First-principles data

Compound & Symmetry & System & Theory & Remark & Result \\
\hline
orthorhombic La2CoO4 & No. 64 & - & PBEsol+DMFT & - & largest lasting moment of a d shell in the paramagnet 2.795 μB; largest instantaneous moment of a d shell 2.838 μB \\
RuPdGa2 & Fm-3m & (110) surface, 10.7 Å film & HSEsol & - & calculated band gap 0.00 eV \\
Hf4C2SiGe & No. 187 & - & MACE-MPA-0 (machine-learned potential) & - & formation energy -0.84 eV/atom \\
KNaHgTe2 & No. 119 & neutral Te-on-Hg antisite defect (Te_Hg), 25 atoms/cell & r2SCAN meta-GGA & - & mean outward shift of the defect site's first shell of neighbours 0.036 Å; largest shift of a host atom 0.788 Å \\
Rb2GeCl4Br2 & I4/mmm & neutral Ge vacancy, 36-atom cell & DFT (PBEsol) & - & net spin moment of the cell 4 μB; largest spin moment on one atom 0.724 μB \\
TiSn3S5Se3 & No. 1 & neutral missing Se atom (v_Se) (site 2 of 3), 24-site supercell, all Δμ = 0 relative to the elemental phases & optB86b-vdW & doubtful: it includes the strain energy of another functional's geometry & formation energy 1.20 eV \\
Ru3PtGa4 & R-3m & (10-10) surface, 3.7 Å film & DFT (PBEsol) & - & density of states within about 0.2 eV of the Fermi level 0.696 states/eV per atom \\
SrLa4Se5 & No. 139 & - & BEEF-vdW & - & calculated band gap 0.00 eV \\